{"compound": "free-standing α-PbO₂-type (Pbcn) GeO₂(100) slab with 2 cation layers", "system": "indexing cell: 4.3 × 5.3 × 4.8 Å, adsorbates: none", "method": "r2SCAN on r2SCAN+rVV10 geometries", "remark": "not checked against measurements", "parent-crystal energy referenced to the bulk P42/mnm rutile phase [meV per cation]": 108.8}